DFT results

According to r²SCAN, AlN:Y (8.33 cat%), layered hexagonal structure with the layers fixed flat (cell and ions relaxed to zero stress, single Al₄₄Y₄N₄₈ SQS cell) (remark: not checked against measurements) has an a-axis length of 3.353 Å and a unit-cell dimension along the c axis of 4.247 Å.
At the scalar-relativistic MP2 level, a pair of neutral Cr and Co atoms in vacuum (lowest-lying state found, central collision (b = 0), energy in the centre-of-mass frame) (remark: not checked against measurements; far from CCSD(T), as second order isn't enough) shows a r_min at 1 eV of 1.381 Å, a r_min at 3 eV of 1.314 Å, a r_min at 10 eV of 1.221 Å and a r_min at 30 eV of 1.086 Å.
At the r2SCAN+rVV10 level, the reaction [C2H5O]* + MoCl5 → Cl* + [C2H5O]MoCl4 at a full inhibitor layer of ethanol (bound by EtOH → C2H5O* + ½ H2; 6.7 per nm²) on clean W(110) (1.48 nm² periodic slab model) (remark: not checked against measurements; a lower path may exist; from a constrained structure, not a true saddle) shows a transition-state level, with the zero of energy at the separated reactants of -0.90 eV.
At the optB88-vdW//r2SCAN+rVV10 level, the reaction AlMe2(OiPr) → C5H12AlO* + H* (by C-H scission, with the H going to the surface's N; AlMe2(OiPr) = isopropoxodimethylaluminium) on bare TiN(100) (1.16 nm² cell) (remark: not checked against measurements) shows a final-state energy with products adsorbed, relative to reactants at infinite separation of -1.30 eV.